Crystal  Symmetry  Method  Result
tetragonal intermetallic NiCu2Au  I4/mmm, No. 139  r²SCAN  Vzz(Ni) 0.52 ×10²¹ V/m²; electric field gradient asymmetry η at the nickel nucleus 0.00; size of the Ni NMR quadrupolar coupling CQ 2.05 MHz; highest nuclear quadrupole resonance frequency of nickel 1.02 MHz; Vzz(Cu) -0.93 ×10²¹ V/m²; electric field gradient asymmetry η at the copper nucleus 0.00
orthorhombic intermetallic LaNi3Pt2  Cmmm, No. 65  r²SCAN  average QTAIM atomic volume of La 19.4 Å^3; average QTAIM atomic volume of Ni 11.9 Å^3; average QTAIM atomic volume of Pt 20.0 Å^3
tetragonal LiScCr2O8 (lithium scandium chromium oxide)  I-4m2, No. 119  r²SCAN  size of the Sc NMR quadrupolar coupling CQ 14.3 MHz; highest nuclear quadrupole resonance frequency of scandium 3.06 MHz
monoclinic LaYAc2O6 (lanthanum yttrium actinium oxide)  P2_1/c, No. 14  r²SCAN  mean Bader charge on lanthanum atoms 2.07 e; mean Bader charge on yttrium atoms 2.20 e; mean Bader charge on actinium atoms 2.23 e; mean Bader charge on oxygen atoms -1.46 e
monoclinic Pt3As2 (platinum arsenide)  C2/c, No. 15  r²SCAN  mean Bader charge on platinum atoms -0.27 e; mean Bader charge on arsenic atoms 0.40 e
C16H28Cu4I4N4O2S2  P-1  r2SCAN+rVV10  second-order elastic constant C11 25.8 GPa; second-order elastic constant C12 8.4 GPa; second-order elastic constant C13 11.5 GPa; second-order elastic constant C22 20.1 GPa; second-order elastic constant C23 8.5 GPa; second-order elastic constant C33 25.9 GPa
monoclinic BaLaTe4 (barium lanthanum telluride)  C2/m, No. 12  r2SCAN+rVV10  average volume per atom 36.0 A^3/atom
B2 ScRu  Pm-3m, No. 221  r²SCAN  wavelength of the dip in R(λ) 650 nm; R at the reflectance dip 27 %
monoclinic intermetallic IrCu2Ga8  C2/m, No. 12  r²SCAN  σ_abs/V for a small spherical nanoparticle in water at λ = 400–700 nm 11 μm²/μm³; σ_abs/V for a small spherical nanoparticle in water at λ = 700–1350 nm 3.1 μm²/μm³
Cs2K(CO3)2  C2/m  r²SCAN  Fermi-level density of states 0.80 per eV per atom
Na4Fe2O5  P21/c  r2SCAN+U shifted to the HSE06 gap  index of refraction at 29° to the a-axis for a wavelength of 589 nm 1.80; index of refraction at 589 nm for light polarized 57° from the c-axis 1.86; index of refraction along b at a wavelength of 589 nm 1.87
alpha-sodium vanadium oxyphosphate  -  r2SCAN+U  second-order elastic constant C11 152 GPa; second-order elastic constant C12 59.7 GPa; second-order elastic constant C13 54.8 GPa; second-order elastic constant C22 256 GPa; second-order elastic constant C23 66.4 GPa; second-order elastic constant C33 169 GPa
BaNb2Xe5F22  Fmmm  r²SCAN  average volume per atom 19.4 A^3/atom
hexagonal intermetallic Sc3Pd2Zn3  P-62m, No. 189  r²SCAN  3d-projected electron count per Sc site in the occupied bands 2.0; normalized first moment of the occupied Sc 3d projected density of states about EF -2.07 eV; 4d-projected electron count per Pd site in the occupied bands 9.3; normalized first moment of the occupied Pd 4d projected density of states about EF -3.92 eV; 3d-projected electron count per Zn site in the occupied bands 10; normalized first moment of the occupied Zn 3d projected density of states about EF -7.28 eV
monoclinic RbMnPuSe3 (rubidium manganese plutonium selenide)  P2_1/m, No. 11  r2SCAN+rVV10  mean Bader charge on rubidium atoms 0.82 e; mean Bader charge on manganese atoms 1.00 e; mean Bader charge on plutonium atoms 1.73 e; mean Bader charge on selenium atoms -1.18 e
monoclinic Hg3UTe2Br6  C2/m, No. 12  r2SCAN+U  m*h (30° off [101]) 2.2 m_e; m*h (16° off [10−1]) 3.9 m_e; hole effective mass along b 6.7 m_e